Calculated properties

hydroxylated monoclinic HfO2(-111), with 2.3 terminal OH and 2.3 bridging OH per nm², Hf atom (bonded to 4 F, and to 2 O of the surface) of intact adsorbed HfF4, coverage 0.76 per nm² | HSE06 ΔSCF on r²SCAN+rVV10 geometries (remark: its lab check passed, but had no case like this; its calibration, in a metal, may not carry over; less sure for a transition metal in a compound) | Hf 4f7/2 core-electron binding energy (CEBE) from the adsorbate-free substrate's vacuum level on a scale anchored to one measured line: 22.35 eV